At the DFT-PBEsol level, LaGe2NbO8 (I-4m2) shows a mean clamped-ion dielectric constant of 4.915, a static refractive index n(0) averaged over directions of 2.217 and a linear birefringence (e-ray index minus o-ray index) of 0.126.
According to WC, B20 cobalt monosilicide (0 0 1) (P2₁3) (film thickness 4.4 Å) (remark: doubtful: it includes the strain energy of another functional's geometry) has a surface energy γ of 2.31 J m-2.